Crystal & Space group & Functional & Magnetization M [μ_B/atom] \\
\hline
BTa3 & No. 63 & r2SCAN meta-GGA & 0.00 \\